L1₁-ordered CuPt, at p = 6 GPa by rev-vdW-DF2 (remark: without LO-TO splitting) => maximum zone-center phonon frequency (no LO-TO splitting) 247 cm-1
MoAg (space group Amm2) by PET-OMat-S (machine-learned potential) => VRH shear modulus G 53.43 GPa, polycrystalline Young's modulus (Hill) 140.0 GPa, Voigt-Reuss-Hill Poisson ratio ν_VRH 0.310, v_L (polycrystal) 4.418 km/s, v_t (polycrystal) 2.316 km/s, Debye temperature Θ_D from the average sound velocity 300.0 K
HfSeH2 (space group R3m), -1.5% biaxial strain in the (0001) plane by HSE => minimum optical phonon frequency ω_min at the Γ point (imaginary modes negative) 178.2 cm-1
Tl3Bi3Se2STe3 (space group Cm, No. 8) by OFR2 => atomic volume 31.1 Å³/atom
ScYOSe2 (space group P4/nmm, No. 129) by GGA-PBEsol (remark: without LO-TO splitting) => maximum zone-center phonon frequency (no LO-TO splitting) 533 cm-1
Hf2Ge (space group I4/mcm, No. 140), +4.5% [100] uniaxial strain by PET-OMat-S (machine-learned potential) => E(ε) − E(0) 22.42 meV/atom, uniaxial stress (tension positive) 8.310 GPa
AuTa3 (space group Cmmm, No. 65) by GGA-PBEsol (remark: without LO-TO splitting) => maximum zone-center phonon frequency (no LO-TO splitting) 171 cm-1
Ga3Al2N4P (space group R3m) by DFT-LDA => theoretical band gap E_g 0.00 eV